Crystal & Space group & Case & Theory & Remark & Result \\
\hline
hydroxylated α-cristobalite SiO$_{2}$(101) (single silanols, 4.9 OH/nm²) & - & F atom (in a molecule with no bond to the surface; bonded to Br) of intact adsorbed BrF3, surface coverage 0.61 nm⁻² & r2SCAN ΔSCF on r2SCAN+rVV10 geometries & not checked against measurements & initial-state part of the F 1s shift (relative to F bonded to Br in gaseous BrF3, 1.74 Å from its heavy neighbour) -0.44 eV \\
adsorbate-free Ir(111) & - & Ta atom (in C8H24N4Ta; bonded to 4 N, and to 2 Ir of the surface) of the adsorbed product of the step Ta(NMe2)5 → Ta(NMe2)4* + NMe2*, surface coverage 0.98 nm⁻² & PBEsol ΔSCF on r2SCAN+rVV10 geometries & its lab check passed, but had no case like this; its calibration, in a metal, may not carry over; the product may have lower forms; less sure for a transition metal in a compound & Ta 4f7/2 core-level binding energy relative to E$_{F}$ (calibrated against one experimental peak) 23.84 eV \\
Se-substituted zinc blende ZnO (4.17% of anion sites) & - & fully relaxed Zn$_{48}$O$_{46}$Se$_{2}$ supercell & r2SCAN+rVV10 & - & V per cation 24.03 Å³ \\
near-interfacial O vacancy in the Al$_{2}$O$_{3}$/In$_{0.5}$Ga$_{0.5}$As(001) heterostructure (As-terminated substrate) & - & 2.1 Å into the amorphous Al2O3 from interface 2, the lower As-terminated (001) face of In0.5Ga0.5As against Al2O3, at a site bonded to 3 Al & HSE06 & one site in one model; shallow levels aren't counted & charge state stable throughout the band gap of In$_{0.5}$Ga$_{0.5}$As 0.00 e \\
gaseous Ga(allyl)Me2 & - & name: (allyl)dimethylgallium & binary-encounter-Bethe (BEB) theory on G0W0 levels//ωB97X-D3(BJ) & not checked against measurements & total ionization cross section at an incident electron energy of 70 eV 18.0 Å²; total ionization cross section at an incident electron energy of 100 eV 17.5 Å²; total ionization cross section at an incident electron energy of 200 eV 13.9 Å²; total ionization cross section at an incident electron energy of 500 eV 8.33 Å²; total ionization cross section at an incident electron energy of 1000 eV 5.14 Å² \\
an extra Ti atom in organosilicate glass (SiCOH) with one methyl group to each Si & - & charge 0, mean over cells' lowest sites & r2SCAN+rVV10 on r2SCAN geometries & not checked against measurements; the glass is a bond-switching model & solution energy with respect to elemental bulk Ti 1.73 eV; insertion energy relative to an isolated Ti atom -3.15 eV \\
Al(Me-amd)(CH3)2 adsorbed on Al/Cu-terminated θ-CuAl2(101) & - & Me-amd: N,N'-dimethylacetamidinate & rev-vdW-DF2 & this method missed its lab check & E$_{ads}$ (negative if bound) -1.37 eV; reaction energy to form it from solid aluminum and gaseous CH$_{4}$, NH$_{3}$ and H$_{2}$ 3.22 eV \\
bare monoclinic HfO2(-111) & - & surface O atom (bonded to 2 Hf, and to Hf of the adsorbate; 0.1 Å above the adsorbate-free surface's top heavy atom) beside intact adsorbed HfI4, coverage 0.76 per nm² & r2SCAN on r2SCAN+rVV10 geometries & - & net Bader charge of the oxygen atom in the ground state -1.28 e; Bader charge on O in the core-hole state, including the charge of the hole -0.79 e \\
m-ZrO$_{2}$ & - & Ir$_{Zr}$ defect, total magnetic moment 4 μB for q = +3 and 3 μB for q = +2 & HISS & the spin is unsure; the host also self-traps holes; such values missed their lab check & vertical optical transition energy for hole ionization at q = +3 2.13 eV \\
rock-salt MgO co-substituted on the Mg site by 1 Al and 1 Li in 16 formula units & - & most favorable arrangement found, cell and ions relaxed, space group I4/mmm, referred to pseudo-cubic axes a ≤ b ≤ c & LDA & the same calculation in r2SCAN+rVV10 missed its lab check & frequency of the a-polarised soft phonon 383 cm⁻¹; wavenumber of the soft transverse optical phonon polarised along b 383 cm⁻¹; polar soft-mode frequency ω$_{SM}$ along c 221 cm⁻¹; soft-mode fraction of the ionic dielectric constant along a 0.24; soft-mode fraction of the ionic dielectric constant along b 0.24; soft-mode fraction of the ionic dielectric constant along c 0.18 \\
ZrSiO4 & I41/amd & F on O's site next to interstitial H, charge +1, spin 1/2, about C1 symmetry, nucleus: Zr with 7 O at 2.12 to 2.49 Å and 1 F at 2.35 Å, with the most spin & r2SCAN on HSE06 geometries & hardly checked against measurements for such a metal; this charge is never the stable one; the orbital term is left out, and may be large; the isotropic part lacks core polarization; in a test radical the isotropic part was over 25% off the all-electron value & ⁹¹Zr anisotropic hyperfine coupling constant b (A∥ = a + 2b) 23.6 MHz \\
surface reaction BH$_{2}$OC(CH$_{3}$)(CHC(CH$_{3}$)(O))_ads → acac_ads + BH$_{2}$_ads on Mo(321) & - & acac: acetylacetonate & harmonic transition-state theory on RPBE//rev-vdW-DF2 & a lower, chelated state may have been missed & log10 of the forward rate constant in s⁻¹ at 200 °C 7.7; log10 of the forward rate constant in s⁻¹ at 300 °C 8.7; log10 of the forward rate constant in s⁻¹ at 400 °C 9.3 \\
4H-SiC & - & (P$_{C}$–C$_{i}$) defect complex, C site with quasi-cubic stacking, spin magnetic moments of 1 μB in the +2 charge state and 0 μB in the +1 charge state, with the +1 state in a metastable atomic configuration & DD-r2SCAN & the pair isn't bound at some charges & E(+1/+2) - E$_{VBM}$ 1.38 eV; E$_{CBM}$ - E(+1/+2) 2.12 eV \\
amorphous HfO$_{2}$ film on a monolayer of WS$_{2}$ & - & Hf atom (bonded to 5 O at 1.99 to 2.18 Å and 1 Hf at 3.56 Å; 2.0 Å from the defect's centre; 5.1 Å into the amorphous HfO2 from the interface) at an O vacancy (charge +1; spin moment 1 μB; 3.2 Å into the amorphous HfO2 from the interface) in a stack & HSE06 ΔSCF on HSE06+D3(BJ) geometries & atoms' shifts narrowly missed their lab check; one small model of the interface; the mean of any spin-split line; the frozen core made Hf's shifts 21% too large in test molecules & Hf 4f XPS peak shift toward higher binding energy from the average position inside the amorphous HfO$_{2}$ before the defect is introduced 0.08 eV \\
V_C near the interface of SiO$_{2}$ on the polar faces of 4H-SiC, model 3 & - & C-terminated (000$\bar{1}$) 4H-SiC/SiO$_{2}$ interface 2, site 3.2 Å from it on the 4H-SiC side, bonded to 4 Si & r2SCAN & one site in one model; includes a wider rearrangement of the stack; the carrier is trapped on other atoms nearby; involves a charge that breaks a bond of the interface's own; the same calculation in HSE06 missed its lab check & thermodynamic charge-state transition energy (0/-2) measured from the valence band top of 4H-SiC 2.22 eV \\
GeS$_{2}$ in the amorphous state & - & reaction Ge-S + HBr → Ge-Br + H-S of one molecule with one Ge-S bond, single reaction site picked for a low TS: breaking bond 2.21 Å, first shell of attacked Ge 4 S, first shell of leaving S 2 Ge, angle at leaving atom 99° & transition-state theory on r2SCAN+rVV10 & not checked against measurements; a learned potential made the glass; the attacked bond doesn't fully break; no tunnelling or back reaction & decadic logarithm of the kinetic prefactor in s⁻¹ with the zero-point vibrational term at 25 °C 12.6; log10 rate coefficient (s⁻¹, molecule already at the bond, 400 °C) 9.1; log₁₀ of the pseudo-first-order rate constant per bond in s⁻¹, in equilibrium with gas at 1 bar and 400 °C 5.2; decadic logarithm of the kinetic prefactor in s⁻¹ with the zero-point vibrational term at 400 °C 12.5; log10 rate coefficient (s⁻¹, molecule already at the bond, 900 °C) 10.5; log₁₀ of the pseudo-first-order rate constant per bond in s⁻¹, in equilibrium with gas at 1 bar and 900 °C 5.5 \\